a-SiO2 (4.1 OH/nm²), reaction O-H* + O-Ta(OEt)4* → (O)2Ta(OEt)3* + EtOH (later ligand exchange; following O-H* + Ta(OEt)5 → O-Ta(OEt)4* + EtOH; the grafted Ta is bonded to one O and one OH of the surface), simulation cell of area 1.45 nm²
functional: HSE06-D3(BJ)//r2SCAN+rVV10 with a ωB97M-V cluster correction
remark: not checked against measurements; one patch of a glass that a learned potential made
E(separated products) − E(initial state): 0.75 eV
ΔE_rxn to the adsorbed products, prior to product desorption: -0.25 eV
desorption energy of the gaseous byproduct: 1.00 eV

reaction Ru(PhEt)(chd)* → Ru(PhEt)* + chd* on Ru(10-11), PhEt: ethylbenzene, chd: 1,3-cyclohexadiene
functional: harmonic transition-state theory on RPBE//rev-vdW-DF2
remark: only an estimate, as no saddle converged
log10 of the reverse rate constant in s⁻¹ at 300 °C, per site at unit coverages: -32.3
log10 of the probability of reaction per surface impingement from the gas at 300 °C: -31.0

4H-SiC (P63mc), Ga on Si's site next to vanadium (V, which isn't a vacancy) on Si's site, 4H polytype, charge 0, on the Si site with 4 C at 1.89 to 1.90 Å and the Si site with 4 C at 1.88 to 1.89 Å, atom: Ga with 4 C at 1.98 to 2.05 Å, part of the defect
functional: r2SCAN
ground-state partial charge on gallium from Bader analysis: 1.25 e

alpha-aluminium oxide, oxygen self-interstitial adjacent to an yttrium dopant on an aluminum site, minimum-energy configuration at every charge state
functional: DD-r2SCAN
remark: not checked against measurements
transition level ε(+/0) measured from the VBM: 2.15 eV
d(E_T − E_V)/dp, +1/0 level: 7 meV/GPa
pressure coefficient of E_C − ε(+1/0): 44 meV/GPa

3C-gallium(III) phosphide, phosphorus vacancy, spin state with total moment 0 μB for defect charge +1 and 1 μB for defect charge 0
functional: HISS
remark: one charge is never the lowest (negative U); the carrier moves to other atoms on the way, and a lower barrier may exist; one vibration describes it poorly; such barriers missed their lab check, and real ones can be far lower
ΔE_b for h⁺ capture (Marcus), initial charge state 0: 0.82 eV

elementary step CHCHCHCHCHCH* → 2CHCHCH* on the Ir(100) surface
functional: rev-vdW-DF2
remark: this method missed its lab check
forward barrier E_a,fwd, referenced to the adsorbed reactant: 1.30 eV

hexagonal gallium(III) nitride, zinc dopant on a gallium site adjacent to a zinc dopant on a gallium site, charge 0, spin 1, about Cs symmetry, nucleus: Ga with 4 N at 1.92 to 1.97 Å, 3.3 Å from the atom with the most spin
functional: HSE06
remark: probably depends on the cell's size
⁶⁹Ga quadrupole coupling constant: -10.9 MHz
EFG asymmetry (V_xx − V_yy)/V_zz: 0.57
site spin magnetisation (Voronoi-cell integration): -0.001 electrons
atomic s spin population ρ_s (PAW sphere): -0.002 electrons
l = 1 component of the spin population in the atom's PAW sphere: 0.001 electrons
d-orbital spin population in the atom's PAW sphere: 0.004 electrons

(110)-oriented silicon passivated with one hydrogen atom on each topmost atom, ordered monolayer of the alkyne C10H18 (Si-H* + R-C≡CH → Si-CH=CHR*, R = octyl)
functional: rev-vdW-DF2
remark: this kind of calculation missed its lab check
coverage Γ with the lowest energy per adsorbed molecule (3.19 or 4.79): 3.19 molecules/nm²

amorphous InGaZnO_x (In/Ga/Zn molar ratio 2/3/1), O atom (bonded to 2 In and 2 Ga; 3.38 Å from the defect) at interstitial H (charge +1; as a hydroxyl; nearest metals Ga at 2.6 Å, Ga at 2.6 Å, In at 2.7 Å, Zn at 2.8 Å and Ga at 2.8 Å)
functional: HSE06 on r2SCAN geometries
remark: such values missed their lab check; a learned potential made the glass; includes a lasting rearrangement of the glass
¹⁷O C_Q: -3.95 MHz

amorphous InGaZnO_x (In/Ga/Zn molar ratio 3/1/1), metal with a share of the trapped electrons at an O vacancy (charge 0)
functional: r2SCAN ΔSCF
remark: not checked against measurements; a learned potential made the glass; some sites may ionize in a larger cell; some sites include a lasting rearrangement of the glass
avg. ΔBE(Ga 2p) (11 Ga sites, vs. mean Ga BE of the defect-free film): -0.24 eV
lowest Ga 2p chemical shift from the mean gallium binding energy in the defect-free film (11 sites where the atom is gallium): -0.66 eV
highest Ga 2p core-level shift among 11 Ga sites, relative to the mean Ga 2p binding energy of the defect-free film: 0.42 eV
1σ width of the Ga 2p core-level shift (CLS) distribution for the 11 sites where that species is Ga: 0.34 eV
Ga 2p core-level shift (CLS) averaged over the 7 sites with 3 O as bonded neighbours and referenced to the mean Ga binding energy in the defect-free film: -0.38 eV
Ga 2p core-level shift (CLS) averaged over the 4 sites with 4 O as bonded neighbours and referenced to the mean Ga binding energy in the defect-free film: 0.01 eV

amorphous Si3N4 with surface densities of 4.3 F per nm² and 4.3 NH per nm², O atom (in O2; bonded to O) of reacted O3 (split into O (on N) and O2 (on Si)), coverage = 0.86/nm2
functional: HSE06 ΔSCF on r2SCAN+rVV10 geometries
remark: not checked against measurements; one small patch, and a learned potential made the glass; the surface is metastable, as it has a lower form; other products may be lower; less sure, as electrons probably drifted into a level that the hole pulls down
O 1s binding energy shift referenced to O bonded to 2 O in the free O3 molecule: -10.94 eV

sphalerite zinc telluride, iron dopant on a zinc site, neutral charge state, spin moment 4 μ_B, defect density 1×10²⁰ cm⁻³
functional: r2SCAN + T-matrix and Boltzmann transport
remark: this method missed its lab check; leaves out scattering by the defect's spin or reorientation
κ_ph at T = 200 K: 26.7 W/(m·K)
κ_ph at T = 400 K: 12.2 W/(m·K)
κ_ph at T = 600 K: 7.42 W/(m·K)